DFT results

Q: What does DD-r2SCANH give for the point defect Te_Zn in chalcopyrite-type zinc tin phosphide (25% Te substitution)?
A: The computed largest eigenvalue gap in the neighborhood of the Fermi level is 0.856 eV and the computed E_LUMO − E_HOMO is 0.856 eV.
When undoped ZnSnP2 (chalcopyrite, I-42d) is measured, the band gap is 1.45 eV.

Q: What does HSE06 give for the point defect Os_Ir (site 2 of 2) in Mg3IrO6 (R-3, #148) (site fraction 1/4) (remark: not the ground state; doubtful)?
A: The computed largest eigenvalue gap in the neighborhood of the Fermi level is 1.202 eV, the computed E_LUMO − E_HOMO is 0.358 eV, the M_tot per cell is 5 Bohr magnetons and the highest spin moment of any atom is 1.738 Bohr magnetons.

Q: What does r2SCAN give for ordered Mg2Sn0.5Si0.5O4 (C2/m, #12)?
A: The computed largest eigenvalue gap in the neighborhood of the Fermi level is 3.878 eV and the computed E_LUMO − E_HOMO is 3.878 eV.

Task: estimate the HSE06 result for 4H-silicon carbide.
Answer: computed largest eigenvalue gap in the neighborhood of the Fermi level 3.175 eV and computed E_LUMO − E_HOMO 3.175 eV
In the lab, it shows a band gap of 3.25 eV (4H, 298 K).

Q: What does PBEsol give for Ge substituting for Ag in delafossite AgInO2 (R-3m) (1 in 13)?
A: The computed largest eigenvalue gap in the neighborhood of the Fermi level is 0.695 eV and the computed E_LUMO − E_HOMO is 0.000 eV.
In experiments on undoped AgInO2 (α, delafossite, R-3m), the band gap is 1.9 eV.

Task: estimate the HISS result for NbCoSi (F-43m, #216).
Answer: computed largest eigenvalue gap in the neighborhood of the Fermi level 1.862 eV and computed E_LUMO − E_HOMO 1.862 eV

Q: What does HSEsol give for the point defect Vac_Ti[0] in a sheet of ZrTi2SnSe8 (24-atom simulation cell)?
A: The computed largest eigenvalue gap in the neighborhood of the Fermi level is 0.935 eV and the computed E_LUMO − E_HOMO is 0.935 eV.

Q: What does LDA give for a nanosheet of ordered W0.5Mo0.5S2?
A: The computed largest eigenvalue gap in the neighborhood of the Fermi level is 1.789 eV and the computed E_LUMO − E_HOMO is 1.789 eV.